DFT results

Ca6AlPbO2 (space group Fm-3m, No. 225) | r2SCAN meta-GGA | formation energy: -1.6 eV atom⁻¹
CdHgZnTe3 (space group Imm2, No. 44) | SCAN (remark: doubtful: it includes the strain energy of another functional's geometry) | formation energy: -0.4 eV atom⁻¹
Cd5PbSe4Te2 (space group P3m1) | PET-OMat-S (machine-learned potential) | formation energy: -0.5 eV atom⁻¹
SrCu2GeSi (space group I4mm, No. 107) | PET-OMat-S (machine-learned potential) | formation energy: -0.4 eV atom⁻¹
MgCdO2 (space group R3m, No. 160) | SCAN | formation energy: -2.0 eV atom⁻¹
InSnBi (space group F-43m) | DFT (PBEsol) | formation energy: 0.1 eV atom⁻¹
AgCuHgGeSe4 (space group I-4, No. 82) | DFT (PBEsol) | formation energy: -0.2 eV atom⁻¹
HfCuNiAl (space group F-43m, No. 216) | r2SCAN meta-GGA | formation energy: -0.5 eV atom⁻¹
BiSF (space group Pnma, No. 62) | HSE06+D3(BJ) | formation energy: -1.4 eV atom⁻¹
Cd3HgZn3Te7 (space group R3m, No. 160) | r2SCAN meta-GGA | formation energy: -0.5 eV atom⁻¹
AlBiSe (space group P2_1/m, No. 11) | DFT-LDA (remark: doubtful: it includes the strain energy of another functional's geometry) | formation energy: -0.4 eV atom⁻¹
InSiTe2S (space group C2, No. 5) | rVV10 | formation energy: -0.3 eV atom⁻¹